Q: What does r²SCAN+SOC give for Ge$_2$IrLa [Cmcm]?
A: The density of electronic states g(E) within roughly 0.2 eV on either side of the Fermi level is 0.479 states/eV per atom.

Q: What does r²SCAN give for MgNi$_4$Y [F$\bar{4}$3m] (-2% uniaxial strain parallel to [110])?
A: The density of electronic states g(E) within roughly 0.2 eV on either side of the Fermi level is 0.752 states/eV per atom, the energy relative to the unstrained structure is 3.009 meV atom⁻¹ and the tension-positive uniaxial stress is -3.469 GPa.

Q: What does r²SCAN give for NiAu2CuIn2 [P3m1]?
A: The density of electronic states g(E) within roughly 0.2 eV on either side of the Fermi level is 0.294 states/eV per atom.

Q: What does r²SCAN give for HfNZr$_2$ [Cmc2$_1$] (under biaxial strain of -1.5% in the (010) plane)?
A: The density of electronic states g(E) within roughly 0.2 eV on either side of the Fermi level is 0.628 states/eV per atom, the energy relative to the unstrained structure is 7.222 meV atom⁻¹ and the mean in-plane stress σ$_∥$ (positive = tensile) is -4.233 GPa.

Q: What does r²SCAN+rVV10 give for AlNi$_4$Ti$_5$ [P4/mmm]?
A: The density of electronic states g(E) within roughly 0.2 eV on either side of the Fermi level is 1.095 states/eV per atom.

Q: What does LDA give for NiAs-type VS [P63/mmc] (at 5 GPa)?
A: The density of electronic states g(E) within roughly 0.2 eV on either side of the Fermi level is 0.732 states/eV per atom and the Fermi-surface average of v$_F$ is 3.695 10⁵ m/s.

Q: What does PBEsol give for Cd$_2$Pb$_2$STe$_3$ [C2/m]?
A: The density of electronic states g(E) within roughly 0.2 eV on either side of the Fermi level is 0.101 states/eV per atom.

Q: What does PBEsol give for Co$_2$Ga$_4$NiY [R$\bar{3}$m]?
A: The density of electronic states g(E) within roughly 0.2 eV on either side of the Fermi level is 0.573 states/eV per atom, the Hill-averaged shear modulus G$_H$ is 54.40 GPa, the polycrystalline Young's modulus (Hill) is 142.3 GPa, the second-order elastic constant C$_{11}$ is 245.7 GPa, the second-order elastic constant C$_{12}$ is 101.7 GPa and the second-order elastic constant C$_{13}$ is 70.09 GPa.

Task: estimate the LDA (VWN) result for InRu$_2$Ta [Fm$\bar{3}$m] (under +6.75% shear between [110] and [001]) (remark: doubtful: the average over energy may be far from the value at the Fermi level itself, and can even change the other way).
Answer: density of electronic states g(E) within roughly 0.2 eV on either side of the Fermi level 0.128 states/eV per atom

Task: estimate the LDA result for AlCoMn$_6$ [P4/mmm] (remark: doubtful).
Answer: density of electronic states g(E) within roughly 0.2 eV on either side of the Fermi level 1.291 states/eV per atom, DOS spin polarization near E$_F$ 31.43 % and maximum site-projected spin moment 1.704 μ_B

Q: What does LDA give for GaSrZn$_3$ [I4mm] (under biaxial strain of +1.5% in the (110) plane)?
A: The density of electronic states g(E) within roughly 0.2 eV on either side of the Fermi level is 0.462 states/eV per atom.

Q: What does HSE06 give for HfMg$_2$Pb [P4/mmm] (under +6.75% shear between [100] and [001])?
A: The density of electronic states g(E) within roughly 0.2 eV on either side of the Fermi level is 0.364 states/eV per atom, the Fermi-surface average of v$_F$ is 6.865 10⁵ m/s, the energy relative to the unstrained structure is 14.45 meV atom⁻¹ and the tangential stress is 3.101 GPa.